transition-state theory on ωB97M-V//r2SCAN+rVV10 predicts that the reaction O-H* + Ta(NMe2)5 → O-Ta(NMe2)4* + HNMe2 (Ta(NMe2)5 = pentakis(dimethylamido)tantalum) at a full inhibitor layer of (dimethylamino)trimethylsilane (bound by SiMe3(NMe2) + H* → SiC3H9* + C2H7N; 2.8 per nm²), less one molecule per cell, on a-SiO2 (4.1 OH/nm²) (1.45 nm² slab cell, gas phase at 10 Pa) (remark: not checked against measurements; one patch of a glass that a learned potential made; the slab has a lower form; with estimated vibrations) has a log10 of net reaction events per site per second at 150 °C, disregarding competing reactions of -3.3, a log10 of net reaction events per site per second at 250 °C, disregarding competing reactions of -3.6 and a log10 of net reaction events per site per second at 350 °C, disregarding competing reactions of -3.7.